1. V4Mo3Ir (P4/mmm): SevenNet-0 (machine-learned potential) shear modulus (Hill average) 39.15 GPa, Young's modulus (Hill average) 111.8 GPa, elastic constant C11 332.0 GPa, elastic constant C12 218.6 GPa, elastic constant C13 216.6 GPa, elastic constant C33 333.5 GPa
2. YPt$_{2}$Al (No. 194): hybrid DFT (HSE06) formation energy -1.34 eV per atom
3. Pd$_{20}$AgAu$_{3}$ (No. 139), [110] axis strained uniaxially by +1.6%: DFT-PBEsol volume 15.0 Å³ per atom
4. AgNiS$_{2}$ (No. 194), (0001) biaxial strain, ε = +1.5%: DFT-PBEsol volume 17.3 Å³ per atom
5. Ag$_{2}$TeCl$_{6}$ (No. 146), R3-ordered, unlike-pair fraction 33%: rev-vdW-DF2 (remark: doubtful: a label or description may not fit the structure that was computed) energy relative to the R-3 order with 67% unlike pairs 49.26 meV/atom
6. Hf$_{3}$Zr$_{3}$VBi$_{2}$ (No. 189): PBEsol+DMFT largest lasting moment of a d shell in the paramagnet 0.316 μB, largest instantaneous moment of a d shell 1.906 μB, mass enhancement of the quasiparticles 1.079
7. AsTe (No. 225), +3.6% shear, axes [001] and [110]: DFT (LDA) density of states within about 0.2 eV of the Fermi level 0.497 states/eV per atom, mean Fermi velocity 15.64 10⁵ m/s
8. AlIn2Se3 (P1), +3.6% uniaxial strain along [010]: HSE06+D3 calculated band gap 1.51 eV
9. CS2 (P42/mnm), at 0.5 GPa: HISS (remark: doubtful) hole mass (harmonic mean over directions) 0.906 m_e
10. Co$_{3}$Au$_{3}$Ag$_{2}$ (No. 6): DFT-PBEsol mean distance from the Ag site to its 12 nearest neighbours 2.772 Å
11. Ba5Bi2OTe (P4/mmm): SevenNet-0+D3(BJ) (machine-learned potential) elastic constant C44 15.19 GPa, Poisson's ratio (Hill average) 0.293, longitudinal speed of sound in a polycrystal 3.037 km/s, transverse speed of sound in a polycrystal 1.643 km/s, elastic Debye temperature 161.3 K
12. fergusonite LaNbO4 (C2/c), +1.5% shear strain between [100] and [010]: DFT-PBEsol (remark: doubtful) mean electron effective mass 1.22 electron masses
13. NiV2Se6 (C2/m), on the lattice of NiNb2Se6: DFT (r2SCAN) density of states within about 0.2 eV of the Fermi level 0.237 states/eV per atom
14. C6H8S4 (P1), at 4 GPa: HSE06+D3(BJ) (remark: doubtful) hole mass (harmonic mean over directions) 2.255 m_e
15. ordered GeS$_{0.5}$Te$_{0.5}$ (No. 160), (0001) biaxial strain, ε = +1.5%: DFT-PBEsol lattice constant a 4.029 Å, lattice constant c 19.39 Å, density 5.570 g/cm³, mean distance to the nearest neighbour 2.730 Å, shortest distance from Te to its first shell of neighbours 2.832 Å, longest distance from Te to its first shell of neighbours 3.049 Å
16. HfSiO4 (I41/amd), +0.5% biaxial strain in the (001) plane: hybrid DFT (HSE06) calculated smallest direct gap 7.586 eV, energy relative to the unstrained cell 0.582 meV/atom, mean in-plane stress, positive in tension 2.079 GPa